InGaAl2O6 (R3) | WC | volume: 10 Å³ per atom